Simulation summary

Q: What does PBEsol give for ZrTaNb2N4 (space group R-3m) (at 12 GPa)?
A: The (V − V0)/V0 is -3.425 %.